Computed values

tetragonal Ba3Y (P4/mmm, #123); r²SCAN-L; DOS within ~0.2 eV of EF: 1.421 states/eV per atom
tetragonal NbMo5Ir2 (P-4m2, #115); DFT (r2SCAN); DOS within ~0.2 eV of EF: 1.056 states/eV per atom
tetragonal SrRhGa (P4/nmm, #129); HISS; DOS within ~0.2 eV of EF: 0.133 states/eV per atom
orthorhombic TaV5 (Cmmm, #65); DFT (PBEsol); DOS within ~0.2 eV of EF: 1.617 states/eV per atom; G_Hill: 39.99 GPa; aggregate Young's modulus Y (VRH): 112.3 GPa; polarization-averaged intraband plasma energy: 6.439 eV; ρ0λ averaged over transport directions: 4.569 10⁻¹⁶ Ω m²; Poisson's ratio (Hill): 0.405
tetragonal Cu3Ge (I4/mmm, #139); SCAN+rVV10; DOS within ~0.2 eV of EF: 0.240 states/eV per atom; mean carrier speed at the Fermi energy: 9.053 10⁵ m/s; E − E(Pm-3m): -0.36 meV atom⁻¹
hexagonal HfTi2 (P-6m2, #187); hybrid DFT (HSE06); DOS within ~0.2 eV of EF: 0.610 states/eV per atom; mean carrier speed at the Fermi energy: 2.476 10⁵ m/s
A15 V3Si, uniaxially strained by +0.8% along [111]; hybrid DFT (HSE06); DOS within ~0.2 eV of EF: 1.065 states/eV per atom; energy relative to the unstrained structure: 0.649 meV atom⁻¹; uniaxial stress (tension positive): 1.587 GPa
monoclinic Au2AgZn (C2/m, #12); r²SCAN+rVV10; DOS within ~0.2 eV of EF: 0.270 states/eV per atom; mean carrier speed at the Fermi energy: 11.13 10⁵ m/s